zircon (ZrSiO4), B_i | r2SCAN meta-GGA | dNN(B–O) at q = +1 1.40 Å | dNN(B–O) at q = -1 1.34 Å | dNN(B–O) at q = -2 1.42 Å | dNN(B–O) at q = -3 1.45 Å
hexagonal La2O3 (#164), B_La | HSE06 hybrid DFT (remark: this charge state isn't settled) | dNN(B–O) at q = +4 1.37 Å | magnitude of the B displacement from its lattice site for defect charge +4 1.28 Å | dNN(B–O) at q = +3 1.37 Å | magnitude of the B displacement from its lattice site for defect charge +3 1.24 Å | dNN(B–O) at q = +2 1.38 Å | magnitude of the B displacement from its lattice site for defect charge +2 1.26 Å